Simulation summary

[r2SCAN meta-GGA] tetragonal Sr₄SnTe₅ (I4/mmm), uniaxially strained by +1.5% along [001], zero transverse strain: calculated energy gap = 1.05 eV
[HSE06+D3(BJ)] rhombohedral ZnSb₂S (R3m): calculated energy gap = 0.77 eV